First-principles data

Calculations on intermetallic HfAu [P4/nmm] (r2SCAN structure) with PBEsol + Boltzmann transport with a constant mean free path (remark: not checked against measurements) yield a transverse ordinary magnetoresistance Δρ/ρ$_{0}$ (three-axis mean, B × mean free path = 100 T·nm) of 0.60 %, a transverse ordinary magnetoresistance Δρ/ρ$_{0}$ (three-axis mean, B × mean free path = 1000 T·nm) of 20 %, a longitudinal orbital MR (three-axis average, field × mean free path = 100 T nm) of 0.37 % and a longitudinal orbital MR (three-axis average, field × mean free path = 1000 T nm) of 9.9 %.
Calculations on *MoO$_{2}$I$_{2}$ + *Al → *MoO$_{2}$I + *AlI on Mo(321) with harmonic transition-state theory on optB88-vdW//rev-vdW-DF2 (remark: the same calculation in rev-vdW-DF2 missed its lab check on barriers) yield a log₁₀(k$_{1}$/s⁻¹), forward step, per site with θ = 1 for each adsorbed reactant, T = 200 °C of 8.2, a log₁₀(k$_{1}$/s⁻¹), forward step, per site with θ = 1 for each adsorbed reactant, T = 300 °C of 8.9, a log₁₀(k$_{1}$/s⁻¹), forward step, per site with θ = 1 for each adsorbed reactant, T = 400 °C of 9.4 and a 300 °C reverse rate constant per site at unit coverages, log10(k/s⁻¹) of 10.3.
With transition-state theory on r2SCAN+rVV10, we obtain for the reaction [C2H5O]* + MoO2Cl2 → Cl* + [C2H5O]MoO2Cl at a full inhibitor layer of ethanol (bound by EtOH + OH* → C2H5O* + H2O; 4.5 per nm²), less one molecule per cell, on hydroxylated monoclinic ZrO2(-111), with 4.5 bridging OH per nm² (1.33 nm² cell, gas at 10 Pa) (remark: not checked against measurements; no saddle was found; the products lie above the transition state; with estimated vibrations) a lg(r$_{net}$ / s⁻¹) per site, competing pathways excluded, T = 250 °C of 2.0, a lg(r$_{net}$ / s⁻¹) per site, competing pathways excluded, T = 400 °C of 4.2 and a lg(r$_{net}$ / s⁻¹) per site, competing pathways excluded, T = 550 °C of 4.1.
With GGA-PBEsol, we obtain for HfO$_{2}$ (Pca2₁) doped with Ce at 6.25% of the cation sublattice ((111) film at +1% biaxial strain, one quasi-random Hf30Ce2O64 cell, single domain, axis 1 the long one and 3 along the polarization as counted from fluorite) (remark: not checked against measurements) a C44 of 85 GPa, a C55 of 79 GPa and a C66 of 118 GPa.